Crystal  Symmetry  Functional  Absolute local spin moment on Ce including SOC [Bohr magnetons]
Rb3Ce2ScTe6  C2/m  r2SCAN+rVV10  1.04